DFT results

| Formula | Symmetry | Theory | Result |
|---|---|---|---|
| Ag2Te3O8 | P-1 | r2SCAN | bulk elastic modulus 50 GPa |
| Ca2ThBrF5 | R-3m | r²SCAN+rVV10 | D_calc 5.35 g/cc; signed distance to the hull of all other phases (positive above) 106 meV/atom; cohesive energy (E_coh) 5.52 eV/atom |